Computed values

According to PBEsol, the (110) surface of Ag2GeTe3 [Cmc21] (13.2 Å film) has an electron affinity of 4.42 eV.

According to mTASK, the (010) surface of SrS2 [C2/c] (t_film = 11.2 Å) has an electron affinity of 1.89 eV.